With LDA, we obtain for ordered Cd₀.₂₅Zn₀.₇₅Te in P3m1 (-2.4% biaxial strain in the (0001) plane) a calculated band gap of 0.71 eV.
Calculations on Ga₂Ge₂Te₅ in P3̄m1 (on the lattice of Sc2Ge2Te5) with r²SCAN+SOC yield a calculated band gap of 0.00 eV.
With MACE-MPA-0 (machine-learned potential), we obtain for tungsten trioxide in Cmcm (-2% uniaxial strain along [100]) (remark: without LO-TO splitting) a highest zone-center phonon frequency of 864 cm⁻¹.
With PBE, we obtain for ZrMn6Al3As3 in P-6m2 (+3% biaxial strain in the (0001) plane) a net magnetic moment of 0.94 μB per atom.
Calculations on PdPtSe₄ in P2₁/c (+3% biaxial strain in the (001) plane, other dimensions held) with rev-vdW-DF2 (remark: doubtful) yield an energy relative to the unstrained cell of 22.49 meV/atom.
Calculations on Cu₃PTe₄ in I4̄2m (+2% biaxial strain in the (100) plane) with r²SCAN yield a calculated band gap of 0.00 eV.
Calculations on TeTiO4 in Cmmm with LDA+U yield a hole mass (harmonic mean over directions) of 2.050 m_e.
Calculations on CuI in P-3m1 with HSE06 yield a calculated band gap of 2.94 eV. In the lab, CuI (γ, zincblende, F-43m) shows a band gap of 3.12 eV (0 K, direct).
Calculations on ordered Sn₀.₂Si₀.₃Ge₀.₅ in I4̄m2 with PBE yield a volume of 25.1 Å³ per atom.
With PBE+D3(BJ), we obtain for HgPbSSe in P6̄m2 a volume of 31.7 Å³ per atom.
With PBEsol, we obtain for GaInN₃Y in C2/m a mean distance from the Ga site to its 6 nearest neighbours of 2.268 Å.
Calculations on aluminum chloride in C2/m (+1% uniaxial strain along [010], other dimensions held) with PBE0 yield a calculated smallest direct gap of 7.409 eV.
Calculations on As₄B₂Ba₃ in P2₁2₁2₁ with SevenNet-l3i5+D3(BJ) (machine-learned potential) yield a volume of 30.6 Å³ per atom.
Calculations on BaHfTi2O7 in Imma with LDA yield a mean electron effective mass of 0.94 electron masses.
Calculations on PdCoSi in P-62m with LDA yield a density of states within about 0.2 eV of the Fermi level of 0.839 states/eV per atom.
With PBE, we obtain for CuIr in P6̄m2 (+2.25% biaxial strain in the (0001) plane) a density of states within about 0.2 eV of the Fermi level of 1.375 states/eV per atom, a mean Fermi velocity of 2.667 10⁵ m/s and an energy relative to the unstrained cell of 18.61 meV/atom.
With PBE, we obtain for Y2AlInN4 in I-4m2 a lowest optical phonon at the zone centre (negative if imaginary) of -283.5 cm⁻¹, a mean electronic relative permittivity of 8.472 and a long-wavelength refractive index (mean over directions) of 2.911.
With PBEsol, we obtain for Cr₂Hf₅N₈W in Cm (remark: not the ground state) a volume of 10.7 Å³ per atom.
Calculations on ordered Sn₀.₅Ge₀.₅O in R3̄m with PBEsol yield a formation energy of -0.78 eV per atom.
Calculations on CGa₂Mn₆N in P4/mmm (-2.25% uniaxial strain along [001]) with rSCAN yield a density of states within about 0.2 eV of the Fermi level of 0.588 states/eV per atom, a spin polarisation near the Fermi level of -31.67 % and a largest spin moment on one atom of 2.991 μB.
With PET-OMAD-S (machine-learned potential), we obtain for Ti4SiC in Imma a lowest optical phonon at the zone centre (negative if imaginary) of -44.44 cm⁻¹.
With PBEsol, we obtain for CoFe₂V in P4/mmm (-0.75% uniaxial strain along [100]) (remark: doubtful) a volume of 11.1 Å³ per atom.
With PBE, we obtain for NbO₅Ta in Pmc2₁ (-0.75% uniaxial strain along [010]) a mean electron effective mass of 0.76 electron masses.
With HSE06@PBE, we obtain for BaPbO3 in Imma (-0.5% uniaxial strain along [100]) a calculated smallest direct gap of 0.504 eV.